Simulation summary

With r²SCAN, we obtain for Sc2ZrMoO8 (space group Cmmm) a mean Bader charge (Sc) of 2.14 e, a mean Bader charge (Zr) of 2.70 e, a mean Bader charge (Mo) of 2.92 e and a mean Bader charge (O) of -1.24 e.